compound, space group, system, functional, remark, result
Hf2ZrTiN4, R-3m, "(11-20) surface, 6.3 Å film", PET-MAD-S 1.6 (machine-learned potential), -, γ_surf 2.84 J/m²
BiAs3Se6, P21/m, "(010) surface, 7.7 Å film", DFT (LDA), doubtful: it includes the strain energy of another functional's geometry, γ_surf 0.41 J/m²
BaAg2Al2, P4/nmm, "neutral Ag vacancy (4-fold site), 30-atom cell, from the pure elements", DFT-HSE06, doubtful: it includes the strain energy of another functional's geometry, energy of formation 0.03 eV
Sc6Si2GeBr6, C2/m, -, r2SCAN+D3(BJ), -, formation energy from the elements -1.60 eV/atom
trigonal PbRuTeO6, P312, -, DFT-PBEsol, without LO-TO splitting, ω_max(Γ) 634 cm⁻¹
monoclinic HfTiPd4O12, C2/m, -, GW (G0W0 from r2SCAN), -, computed band gap E_g 1.99 eV
orthorhombic Pd2B (001), Pnnm, 7.8 Å thick film, DFT-PBEsol, -, γ_surf 2.18 J/m²
monoclinic Ta3Nb5Co8, Cm, -, r2SCAN+rVV10, doubtful: it includes the strain energy of another functional's geometry, ΔH_mix relative to TaCo (Cmcm) and NbCo (Cmcm) 0.714 meV per atom
Sc5ZrIn4, P4/mmm, "(110) surface, 9.3 Å film", DFT-r2SCAN, -, average distance from each atom to its closest neighbor 3.039 Å; film thickness t from the outermost nuclear positions 7.403 Å; minimum distance between any two atoms 2.960 Å
triclinic Ga4Al2AsSb5, P1, "B(Ga) (site 2 of 4), 1 of 12 replaced", DFT-r2SCAN, -, lattice parameter a 4.261 Å; unit cell dimension b 8.523 Å; c 9.516 Å; mean dopant–neighbour distance over the 4 closest atoms 2.298 Å; atomic volume change ΔΩ/Ω_0 -2.372 %
cubic TaCoCuAl (110), F-43m, 10.5 Å thick film, DFT-PBEsol, -, workfunction 4.77 eV
NaO, Immm, "(010) surface, 14.5 Å film", DFT-r2SCAN, -, γ_surf 0.58 J/m²
tetragonal Rh2CoAl4, P4/mmm, "Ir(Rh) (site 1 of 2), 1 of 8 replaced", DFT-r2SCAN, -, substitution energy E_sub -0.08 eV
orthorhombic CrMnO4, Cmcm, "In(Cr), 1 of 6 replaced", r2SCAN+rVV10, not the ground state, total spin magnetic moment of the cell 27 μB; largest single-site spin moment (m_max) 3.638 μB
trigonal SrLaZn2Si2, P-3m1, -, r2SCAN+D4, -, DOS within ~0.2 eV of E_F 0.368 states/eV per atom
tetragonal Sr2Zn3InAl4, P-4m2, "V(Zn)^{×} (4-fold site), calculated in a cell of 30 atoms", HSE12s, -, DOS within ~0.4 eV of E_F 0.310 states/eV per atom